Calculated properties

KNaAl2Te2S2 (space group P-1, triclinic) was studied in r2SCAN+rVV10, where its D_calc equals 3.12 g/cc, its energy relative to competing phases equals 35 meV/atom and its E_coh equals 3.74 eV atom⁻¹.
In the lab, SnO2 (rutile, P42/mnm) shows a cohesive energy of 330 kcal/mol. In the lab, SnO2 (tetragonal, P42/mnm) shows a density of 7 g/cm³. Within r²SCAN, SnO2 (space group P321, trigonal) is found to have a D_calc of 7.01 g/cc, an energy relative to competing phases of 55 meV/atom and an E_coh of 4.79 eV atom⁻¹.
LaBe3H9 (space group C2221, orthorhombic) was studied in r²SCAN, where its D_calc equals 2.10 g/cc, its energy relative to competing phases equals 67 meV/atom and its E_coh equals 3.01 eV atom⁻¹.
Within r²SCAN, K2Au3Si4O8 (space group Pmmm, orthorhombic) is found to have a D_calc of 4.60 g/cc, an energy relative to competing phases of 146 meV/atom, an E_coh of 5.27 eV atom⁻¹ and a total density of states (TDOS) at E_F of 0.15 per eV per atom.